Relaxed structures from a DFT study of an ordered monolayer of the phosphonic acid C12H24F3O3P (R-PO(OH)2 → RPO3H* + H*, R = 12,12,12-trifluorododecyl, H* on a surface anion) on bare monoclinic ZrO2(-111)

They can include metastable forms, forms that only their symmetry keeps from distorting, and reference structures, such as a clean host or a free molecule. Many lattices were held, and may come from another functional. Learned potentials proposed many of the starting structures, and made any amorphous part.

A slab (24 C, 6 F, 48 H, 30 O, 2 P and 12 Zr atoms), relaxed in rev-vdW-DF2 with the first 12 atoms held:
122
Lattice="6.3199 3.705 0 -5.6504 3.705 0 0 0 48" pbc="T T F"
O -3.968 3.232 1
O 5.032 4.147 1.446
O -1.214 4.237 1.537
Zr -2.443 2.347 1.899
O 2.582 4.364 1.926
O 1.8 2.027 2.142
Zr 3.832 2.599 2.155
Zr 0.589 0.353 2.428
Zr 0.657 3.833 2.431
O 0.226 5.848 2.948
O -0.562 2.257 3.149
O -3.377 3.098 3.498
O 3.751 2.946 4.141
O 1.039 3.886 4.527
O 0.26 0.318 4.75
Zr -0.109 5.771 5.068
Zr -0.262 2.295 5.327
O -1.386 4.158 5.309
O -2.223 1.716 5.536
Zr -3.364 3.529 5.515
Zr 2.795 3.88 5.785
O 1.834 1.858 6.143
O 1.645 5.686 6.289
O 4.535 2.983 6.622
O -0.273 2.626 7.414
O -2.998 3.459 7.748
O 2.541 3.884 7.944
Zr 1.507 1.672 8.239
O -5.442 3.814 8.441
Zr 4.547 3.274 8.617
O 0.048 5.139 8.562
Zr 1.98 5.757 8.723
Zr -1.232 3.616 8.965
O -2.329 5.487 9.2
O -2.21 1.558 9.557
O 0.497 2.527 9.836
O -3.645 3.666 10.378
H -2.169 1.464 10.531
H 0.937 2.966 10.589
O 1.469 5.052 10.829
O -0.517 6.689 10.969
O -0.93 4.179 11.069
H 3.252 2.096 11.388
P 0.062 5.296 11.427
H -0.267 0.225 11.735
P -3.729 4.14 11.816
O 2.536 1.887 12.042
O 0.457 0.675 12.334
H -1.897 2.832 12.439
H 2.88 5.667 12.537
C -2.922 2.89 12.843
C 0.131 5.285 13.237
H 0.221 3.12 13.392
H 1.786 3.899 13.38
H -0.919 5.391 13.57
H 0.668 6.176 13.596
C 0.761 4.002 13.778
H -1.127 1.674 14.435
C -2.859 2.965 14.371
H 3.659 4.522 14.481
H -2.323 3.875 14.697
H -3.874 3.03 14.807
C -2.138 1.707 14.882
C 0.811 3.947 15.304
H 1.021 1.799 15.381
H 2.55 2.672 15.361
H -0.217 3.979 15.717
H 1.321 4.848 15.696
C 1.53 2.692 15.794
H -0.268 0.303 16.366
C -2.023 1.571 16.4
H 4.528 3.121 16.374
H -1.502 2.452 16.819
C 5.039 3.999 16.813
H 3.287 5.278 16.855
C 1.624 2.571 17.313
H -3.762 4.13 17.319
H -2.253 5.041 17.32
H 0.606 2.562 17.748
H 2.12 3.469 17.729
C -3.272 5.022 17.754
C 5.155 3.818 18.327
H -0.224 5.369 18.314
H 1.285 6.285 18.329
H -0.668 0.999 18.765
H 4.14 3.799 18.771
C 0.262 6.262 18.754
H -2.889 2.71 19.242
H -1.386 3.634 19.245
C -3.172 4.856 19.269
H 1.46 1.116 19.704
H 2.962 2.044 19.71
C -2.403 3.601 19.684
H 0.621 3.964 20.346
H 2.126 4.885 20.35
C 0.341 6.114 20.274
H -0.684 6.095 20.691
H 0.816 7.015 20.705
C 1.096 4.874 20.759
H -0.529 2.178 21.178
C -2.301 3.43 21.198
H 4.274 4.981 21.213
C -1.542 2.17 21.621
H -3.316 3.407 21.634
H -1.811 4.318 21.638
C 1.151 4.782 22.288
H 1.402 2.621 22.41
H 2.921 3.519 22.392
H 0.126 4.789 22.694
H 1.633 5.685 22.696
C 1.89 3.537 22.772
C -1.45 2.078 23.144
F 0.543 0.732 23.171
F 4.948 3.388 23.275
H -2.452 2.082 23.596
H -0.921 2.947 23.558
C -0.747 0.849 23.66
C 1.977 3.421 24.279
F 2.613 2.277 24.661
F 0.745 3.414 24.88
F 2.653 4.466 24.853
F -0.656 0.82 25.008

A slab (24 C, 6 F, 48 H, 30 O, 2 P and 12 Zr atoms), relaxed in rev-vdW-DF2 with the first 12 atoms held:
122
Lattice="6.3199 3.705 0 -5.6504 3.705 0 0 0 48" pbc="T T F"
O -3.968 3.232 1
O 5.032 4.147 1.446
O -1.214 4.237 1.537
Zr -2.443 2.347 1.899
O 2.582 4.364 1.926
O 1.8 2.027 2.142
Zr 3.832 2.599 2.155
Zr 0.589 0.353 2.428
Zr 0.657 3.833 2.431
O 0.226 5.848 2.948
O -0.562 2.257 3.149
O -3.377 3.098 3.498
O 3.764 2.949 4.149
O 1.042 3.915 4.529
O 0.242 0.293 4.754
Zr -0.117 5.777 5.093
Zr -0.273 2.299 5.294
O -1.399 4.16 5.263
Zr -3.361 3.543 5.512
O -2.232 1.717 5.562
Zr 2.816 3.845 5.795
O 1.795 1.866 6.053
O 1.661 5.676 6.343
O 4.536 2.955 6.684
O -0.283 2.644 7.363
O -3.037 3.656 7.73
O 2.435 3.696 7.93
Zr 1.433 1.743 8.169
O 0.205 0.133 8.556
Zr 1.982 5.709 8.558
O -0.012 5.106 8.677
Zr 4.529 3.332 8.752
Zr -1.25 3.502 9.01
O -2.313 1.602 9.173
O -2.488 5.416 9.509
O 0.502 2.601 9.846
H -2.489 5.427 10.491
H 0.495 1.941 10.604
O 1.766 5.932 10.737
O 5.003 3.088 10.87
O -1.645 3.665 11.141
P 0.725 6.783 11.558
H 2.995 5.481 11.711
O 0.629 0.799 11.751
P -1.745 3.024 12.516
O 3.695 5.422 12.452
H 0.08 1.814 12.599
O -0.373 2.616 13.137
H -3.456 4.441 13.149
H 0.218 5.027 13.136
C 0.607 6.054 13.223
H -1.887 5.138 13.517
C -2.481 4.216 13.614
H 1.643 5.95 13.586
H 4.398 3.309 13.837
H -0.494 0.561 14.101
C 5.446 3.237 14.178
C -2.659 3.853 15.089
H -3.186 2.887 15.198
H 1.184 1.306 15.316
H 2.661 2.238 15.475
H -1.675 3.725 15.576
C -0.171 6.587 15.672
C -3.452 4.979 15.755
H -0.636 5.604 15.868
H 0.879 6.505 16.015
H 3.717 4.063 16.086
H -1.095 1.252 16.174
C 4.761 3.992 16.453
C -3.558 4.919 17.274
H 0.327 2.455 17.373
H 1.842 3.35 17.43
H -4.068 3.989 17.591
H -2.544 4.876 17.718
C 1.345 2.435 17.807
C 4.737 3.895 17.981
H -1.818 2.323 18.217
H 2.982 5.143 18.173
H 4.243 2.958 18.303
H 5.771 3.846 18.373
C 4.011 5.105 18.583
C 1.247 2.511 19.326
H -0.51 3.771 19.382
H 1.013 4.661 19.401
H 0.738 1.608 19.713
H 2.266 2.491 19.762
C 0.512 3.761 19.808
C 3.937 5.16 20.11
H -4.141 2.718 20.173
H -2.619 3.604 20.199
H -1.361 1.438 20.535
H 3.434 4.253 20.497
C -3.121 2.705 20.604
C 0.436 3.859 21.328
H -1.324 5.115 21.424
H 0.196 6.009 21.43
H -0.061 2.956 21.731
H 1.46 3.842 21.748
C -0.295 5.102 21.833
C -3.214 2.823 22.126
H -4.973 4.095 22.151
H -3.447 4.979 22.189
H 2.602 5.634 22.54
H -2.198 2.818 22.561
C -3.956 4.083 22.587
C -0.346 5.174 23.36
H 3.542 2.74 23.47
H 5.065 3.629 23.488
C 4.574 2.715 23.848
H -0.836 4.27 23.757
H 0.679 5.155 23.766
C -4.04 4.16 24.113
F -0.386 1.801 24.156
F 1.527 2.85 24.273
H -4.565 3.286 24.523
C 0.905 1.679 24.643
H -3.036 4.158 24.562
C 4.493 2.822 25.354
F 3.852 3.959 25.747
F -1.824 5.472 25.923
F 0.08 6.541 25.945
F 0.815 1.692 25.991

A slab (12 C, 3 F, 24 H, 27 O, 1 P and 12 Zr atoms), relaxed in rev-vdW-DF2 with the first 12 atoms held:
79
Lattice="6.3199 3.705 0 -5.6504 3.705 0 0 0 48" pbc="T T F"
O -3.968 3.232 1
O 5.032 4.147 1.446
O -1.214 4.237 1.537
Zr -2.443 2.347 1.899
O 2.582 4.364 1.926
O 1.8 2.027 2.142
Zr 3.832 2.599 2.155
Zr 0.589 0.353 2.428
Zr 0.657 3.833 2.431
O 0.226 5.848 2.948
O -0.562 2.257 3.149
O -3.377 3.098 3.498
O 3.754 2.945 4.139
O 1.041 3.892 4.527
O 0.259 0.316 4.751
Zr -0.112 5.779 5.078
Zr -0.264 2.302 5.329
O -1.389 4.165 5.293
O -2.225 1.724 5.539
Zr -3.357 3.541 5.509
Zr 2.817 3.862 5.775
O 1.824 1.861 6.119
O 1.657 5.679 6.294
O 4.545 3 6.63
O -0.282 2.649 7.415
O -3.016 3.496 7.747
O 2.515 3.812 7.941
Zr 1.489 1.695 8.221
O 0.206 0.135 8.518
O -0.008 5.161 8.476
Zr 1.953 5.75 8.562
Zr 4.493 3.258 8.695
Zr -1.194 3.64 9.014
O -2.404 5.4 9.283
O -2.318 1.689 9.541
O 0.487 2.527 9.857
H 4.02 5.17 10.497
H 0.774 2.884 10.716
O 1.533 5.571 10.653
O 5.008 3.182 10.794
O -0.692 4.343 11.099
P 0.113 5.644 11.326
H 3.191 2.019 12.781
C 0.383 5.845 13.101
H 1.358 5.377 13.329
H 0.493 6.928 13.285
H 0.704 1.866 13.736
C 3.532 2.112 13.829
H -0.762 4.145 13.765
C -0.714 5.227 13.975
H 3.55 3.195 14.062
H -3.115 4.021 14.49
H -1.654 1.596 14.751
C 1.129 1.931 14.759
C -3.094 5.095 14.761
H 1.141 3.009 15.015
H -0.402 5.329 15.031
H -5.401 3.807 15.504
C 0.228 1.183 15.745
C -1.22 1.668 15.77
H -2.702 5.134 15.798
H 2.312 5.061 15.854
H -1.243 2.742 16.033
H 4.196 3.53 16.472
H 0.655 1.273 16.763
C 4.225 4.6 16.758
C 2.799 5.14 16.848
H 0.028 4.785 16.935
H -3.486 2.515 17.088
H 1.932 3.333 17.686
H 4.689 4.641 17.76
C 1.947 4.418 17.895
C 0.515 4.956 17.909
H 0.504 6.044 18.095
F -0.441 2.961 18.822
F -1.667 4.787 18.841
C -0.375 4.327 18.947
H 2.403 4.542 18.891
F 0.034 4.585 20.222

A slab (12 C, 3 F, 24 H, 27 O, 1 P and 12 Zr atoms), relaxed in rev-vdW-DF2 with the first 12 atoms held:
79
Lattice="6.3199 3.705 0 -5.6504 3.705 0 0 0 48" pbc="T T F"
O -3.968 3.232 1
O 5.032 4.147 1.446
O -1.214 4.237 1.537
Zr -2.443 2.347 1.899
O 2.582 4.364 1.926
O 1.8 2.027 2.142
Zr 3.832 2.599 2.155
Zr 0.589 0.353 2.428
Zr 0.657 3.833 2.431
O 0.226 5.848 2.948
O -0.562 2.257 3.149
O -3.377 3.098 3.498
O 3.754 2.943 4.139
O 1.041 3.891 4.528
O 0.259 0.315 4.751
Zr -0.112 5.779 5.077
Zr -0.264 2.302 5.329
O -1.389 4.165 5.294
O -2.225 1.723 5.536
Zr -3.357 3.54 5.51
Zr 2.818 3.861 5.774
O 1.824 1.86 6.12
O 1.657 5.678 6.294
O 4.549 3.004 6.629
O -0.285 2.643 7.415
O -3.016 3.494 7.747
O 2.516 3.809 7.936
Zr 1.488 1.694 8.22
O 0.21 0.13 8.522
O -0.012 5.157 8.472
Zr 1.951 5.742 8.56
Zr 4.496 3.257 8.694
Zr -1.199 3.64 9.013
O -2.406 5.404 9.282
O -2.319 1.686 9.54
O 0.484 2.533 9.853
H 4.015 5.168 10.497
O 1.531 5.517 10.646
H 0.779 2.88 10.713
O 5.038 3.179 10.789
O -0.721 4.345 11.105
P 0.115 5.626 11.323
H 1.568 3.252 12.715
C 0.386 5.854 13.097
H 1.352 6.374 13.213
H -0.402 6.555 13.428
H -3.176 4.608 13.648
H -0.628 4.057 13.708
C 1.471 3.575 13.769
C 0.322 4.571 13.93
H 2.434 4.058 14.028
H 0.273 1.885 14.365
H -2.47 2.327 14.665
C 1.227 2.359 14.666
C -3.324 5.005 14.673
H 0.275 4.86 14.996
H -2.361 5.471 14.961
H -4.633 3.435 15.375
C -3.648 3.864 15.641
C -2.605 2.749 15.682
H 1.069 2.712 15.706
H 4.623 3.813 15.778
H -1.625 3.174 15.967
H 2.407 4.856 16.351
H -3.766 4.281 16.66
C 3.358 5.333 16.659
C 4.448 4.27 16.773
H -0.271 5.35 16.884
H -0.92 1.052 17.057
H 3.171 2.678 17.513
H -3.144 2.064 17.659
C 4.12 3.173 17.788
C -0.41 5.84 17.862
H 0.55 6.315 18.128
F -1.821 4.067 18.632
H 3.963 3.624 18.783
F 0.354 3.8 18.82
C -0.646 4.742 18.864
F -0.705 5.201 20.146

A slab (12 C, 3 F, 24 H, 27 O, 1 P and 12 Zr atoms), relaxed in rev-vdW-DF2 with the first 12 atoms held:
79
Lattice="6.3199 3.705 0 -5.6504 3.705 0 0 0 48" pbc="T T F"
O -3.968 3.232 1
O 5.032 4.147 1.446
O -1.214 4.237 1.537
Zr -2.443 2.347 1.899
O 2.582 4.364 1.926
O 1.8 2.027 2.142
Zr 3.832 2.599 2.155
Zr 0.589 0.353 2.428
Zr 0.657 3.833 2.431
O 0.226 5.848 2.948
O -0.562 2.257 3.149
O -3.377 3.098 3.498
O 3.761 2.948 4.151
O 1.047 3.916 4.528
O 0.239 0.288 4.758
Zr -0.117 5.772 5.081
Zr -0.273 2.3 5.302
O -1.4 4.159 5.253
Zr -3.358 3.55 5.509
O -2.231 1.716 5.561
Zr 2.821 3.827 5.81
O 1.789 1.863 6.048
O 1.661 5.664 6.339
O 4.532 2.933 6.683
O -0.221 2.705 7.37
O -3.068 3.736 7.721
O 2.404 3.627 7.969
Zr 1.43 1.741 8.208
Zr 1.963 5.705 8.503
O 0.198 0.123 8.696
O -2.239 1.613 8.659
Zr 4.516 3.298 8.753
O -0.042 5.126 8.766
Zr -1.282 3.452 9.02
O -2.484 5.303 9.634
O 0.521 2.626 9.924
H 3.071 1.922 10.554
O 2.173 5.527 10.592
H 0.249 2.127 10.718
O 4.13 3.873 10.849
O -1.835 2.765 11.018
P 3.545 5.254 11.276
H -4.071 4.092 12.53
C 3.273 5.144 13.057
H 2.281 4.676 13.19
H 4.023 4.426 13.433
H 0.646 2.801 13.484
H -1.962 3.22 13.596
C -4.04 3.793 13.596
C -2.936 2.758 13.825
H -5.029 3.348 13.82
H 2.82 1.772 14.203
C 1.859 1.304 14.493
C 0.765 2.369 14.499
H -0.07 5.04 14.516
H -0.207 1.9 14.747
H -2.921 2.519 14.904
H 2.069 3.899 15.295
C 1.067 3.481 15.508
C 0.04 4.612 15.534
H -3.647 4.654 15.534
H 4.779 3.543 15.651
H -0.951 4.2 15.799
H 1.346 6.204 16.217
H 1.137 3.037 16.52
C 0.397 5.724 16.522
C 4.956 3.081 16.644
H -2.293 1.994 16.753
H 4.005 2.592 16.928
H -0.085 0.965 17.388
H 0.579 5.281 17.518
C -2.154 1.51 17.734
C 5.286 4.175 17.662
H 3.207 4.742 18.004
F -0.737 3.282 18.499
C -1.917 2.615 18.728
F -2.912 3.563 18.668
H 5.441 3.722 18.657
F -1.87 2.169 20.015
